First-principles data

compound; symmetry; case; functional; remark; result; measured
W4Ru; I4/mmm; -; MACE-MPA-0 (machine-learned potential); -; "C44 119.3 GPa; Voigt-Reuss-Hill Poisson ratio ν_VRH 0.356; polycrystalline P-wave velocity 4.855 km s⁻¹; aggregate shear-wave velocity VS 2.296 km s⁻¹; Debye temperature derived from elastic moduli 308.5 K"; -
Sc₂Se₃; P2₁/m; -; r2SCAN; -; "average ε∞ 7.735; isotropically averaged refractive index n(λ → ∞) 2.781"; -
KPb₂RbS₃; Cm; -; r2SCAN; -; calculated energy gap 1.49 eV; -
As₂Bi₆La₃Sb; C2/m; -1% biaxial strain in the (010) plane; PBEsol; without LO-TO splitting; highest optical phonon frequency at Γ 134 cm^-1; -
BaCrO₆SrTa; F4̄3m; -; HSE12; "not the ground state; without LO-TO splitting"; highest optical phonon frequency at Γ 861 cm^-1; -
LiSb₄Y₂; P4̄m2; on the lattice of Y2ZnSb4; r2SCAN; -; intrinsic resistivity at 300 K 28.8 μΩ cm; -
Sr2MgPbS4; P2/m; -; PET-OMAD-S (machine-learned potential); -; ΔHf -1.54 eV atom⁻¹; -
GeSSnTe; R3m; +2.4% biaxial strain in the (0001) plane, other dimensions held; GW (G0W0 from HSE06); -; calculated smallest valence-to-conduction band gap at the same k-point 0.345 eV; -
Ca2AsP7; P1; -; HSE06; -; calculated energy gap 1.02 eV; -
BiGeIn; Cm; -; PBEsol; -; "DOS within ~0.4 eV of EF 0.516 states/eV per atom; maximum zone-centre vibrational frequency of the computational cell 107.5 cm^-1"; -
Be₄O₃S; Cm; -; PBEsol; -; static dielectric constant κ 10.3; -
CaNi; P6₃/mmc; -; PBEsol; -; ΔHf -0.03 eV atom⁻¹; -
V5Cr; Cmmm; -; r2SCAN; -; DOS within ~0.4 eV of EF 1.357 states/eV per atom; -
AgZn2GaSe4; I-42m; -1.2% uniaxial strain along [110]; PET-OMat-S+D3(BJ) (machine-learned potential); without LO-TO splitting; highest optical phonon frequency at Γ 250 cm^-1; -
AsCu₃Se₄; I4̄2m; -; PET-MAD-S 1.6 (machine-learned potential); -; min. optical phonon freq. at Γ (imag. as negative) 62.06 cm^-1; -
Mg2Cd2HgTe5; R3m; -3.6% biaxial strain in the (0001) plane; r2SCAN; -; "ΔE vs. the undeformed cell 20.70 meV atom⁻¹; half-trace of the in-plane stress tensor (compression negative) -2.720 GPa"; -
ordered SnS₀.₅Se₀.₅; I4₁/amd; at 2 GPa; r2SCAN; without LO-TO splitting; highest optical phonon frequency at Γ 170 cm^-1; -
YHfSb; P4/nmm; -; PBEsol; -; "min. optical phonon freq. at Γ (imag. as negative) 87.77 cm^-1; phonon-limited basal-plane resistivity at 300 K 27.03 μΩ cm; c-axis resistivity due to electron-phonon scattering at 300 K 99.52 μΩ cm; e-ph coupling constant 0.340; mean free path le of conduction electrons at 300 K 4.803 nm"; -
Mg2Ge2AsP3; C2; -; r2SCAN; -; "polycrystalline P-wave velocity 5.858 km s⁻¹; aggregate shear-wave velocity VS 3.190 km s⁻¹; Debye temperature derived from elastic moduli 374.7 K"; -
Ag₂AsNbO₆; P1̄; -; TASK; -; hole effective mass (harmonic mean over directions) 3.101 mₑ; -
8H-ZnS; P63mc; -; PET-OMAD-S (machine-learned potential); -; "orientation-averaged phonon thermal conductivity at 300 K 30.36 W/m-K; κL perpendicular to c at 300 K 32.26 W/m-K; lattice thermal conductivity κL along c at 300 K 26.56 W/m-K; average lattice thermal conductivity of the isotopically pure crystal at 300 K 33.96 W/m-K"; "ZnS (F-43m): thermal conductivity = 27 W/(m K) (m-ZnS grade); ZnS (phase not stated): thermal conductivity = 27 W/(m K) (grade ZnS(m)); ZnS (wurtzite, P63mc): thermal conductivity = 27 W/(m K) (in the basal plane)"
ordered Sn₀.₅Ge₀.₂₅Si₀.₂₅; Pmm2; -0.75% biaxial strain in the (001) plane; r2SCAN; -; "longest Sn bond length in the first coordination shell 2.769 angstrom; strain perpendicular to the (001) plane 0.605 %"; -
S₃SeTe₃Zn₇; R3m; -; PET-OMat-S (machine-learned potential); -; atomic volume 24.6 Å^3/atom; -
Ag₃Ca₂La; P4/mmm; -; r2SCAN; -; ΔHf -0.27 eV atom⁻¹; -
ordered Mg₀.₄Zn₀.₆S; I4̄m2; -; r2SCAN; -; ΔHf -1.25 eV atom⁻¹; -
Al₃P₄Tl; P3m1; -; HSE06; -; atomic volume 22.0 Å^3/atom; -
Cu₄MnSe₄; I4̄2m; at 8 GPa; r2SCAN; -; "cell parameter a 5.377 angstrom; cell length c 10.99 angstrom; density 6.532 g/cc; ⟨dNN⟩ 2.352 angstrom; min. Mn–1NN distance 2.433 angstrom; longest Mn bond length in the first coordination shell 2.689 angstrom"; -
Pt3Se4Te2; P-3m1; -; r²SCAN+rVV10; -; "cell parameter a 3.831 angstrom; cell length c 16.06 angstrom; density 9.406 g/cc; ⟨dNN⟩ 2.571 angstrom"; -
GeBi4Te7; P-3m1; -1% biaxial strain in the (0001) plane; rVV10; -; min. optical phonon freq. at Γ (imag. as negative) 14.28 cm^-1; -
B₂CIr₂La; I4/mmm; -; vdW-DF3-opt1; -; DOS within ~0.2 eV of EF 0.395 states/eV per atom; -
Ga₂MgN₄Pb; I4̄2m; on the lattice of MgGa2SnN4; PBEsol; doubtful; static dielectric constant κ 12.7; -
GaIn₅N₆; P2/m; -; LDA; -; DOS within ~0.4 eV of EF 0.180 states/eV per atom; -